First-principles data

| compound | case | theory | remark | change in average atomic-site electrostatic potential from layer 1 to layer 2 (numbered from the bottom up) [mV] | change in average atomic-site electrostatic potential from layer 2 to layer 3 (numbered from the bottom up) [mV] | change in average atomic-site electrostatic potential from layer 3 to layer 4 (numbered from the bottom up) [mV] | change in average atomic-site electrostatic potential from layer 4 to layer 5 (numbered from the bottom up) [mV] | change in average atomic-site electrostatic potential from layer 5 to layer 6 (numbered from the bottom up) [mV] |
|---|---|---|---|---|---|---|---|---|
| 6L WSe$_2$ stack with AbA BcB CaC BcB CaC AbA stacking | bottom-up stacking notation, uppercase anions | DFT (LDA) | not checked against measurements | -52.5 | -63.2 | 60.8 | -63.6 | -78.3 |